S phase (MgCuAl2)
functional: r²SCAN
T_c using a Morel–Anderson pseudopotential μ* of 0.10: 0.00 K
T_c using a Morel–Anderson pseudopotential μ* of 0.16: 0.00 K

SrAu2 [Imma]
functional: PBEsol+SOC
T_c using a Morel–Anderson pseudopotential μ* of 0.10: 0.00 K
T_c using a Morel–Anderson pseudopotential μ* of 0.16: 0.00 K

hexagonal Ni3Sn
functional: PBEsol+SOC
T_c using a Morel–Anderson pseudopotential μ* of 0.10: 0.00 K
T_c using a Morel–Anderson pseudopotential μ* of 0.16: 0.00 K

Y3IrPt2Sn3 [P-62m]
functional: r²SCAN
T_c using a Morel–Anderson pseudopotential μ* of 0.10: 0.00 K
T_c using a Morel–Anderson pseudopotential μ* of 0.16: 0.00 K

Y2IrAl4Ge2 [I4/mmm]
functional: PBEsol+SOC
T_c using a Morel–Anderson pseudopotential μ* of 0.10: 0.00 K
T_c using a Morel–Anderson pseudopotential μ* of 0.16: 0.00 K

SrAu4Cd2 [I4/mmm]
functional: r²SCAN
T_c using a Morel–Anderson pseudopotential μ* of 0.10: 0.00 K
T_c using a Morel–Anderson pseudopotential μ* of 0.16: 0.00 K

HfCu2P2 [P-3m1]
functional: r²SCAN
T_c using a Morel–Anderson pseudopotential μ* of 0.10: 0.00 K
T_c using a Morel–Anderson pseudopotential μ* of 0.16: 0.00 K

SrCoSi [P4/nmm]
functional: r²SCAN
T_c using a Morel–Anderson pseudopotential μ* of 0.10: 0.00 K
T_c using a Morel–Anderson pseudopotential μ* of 0.16: 0.00 K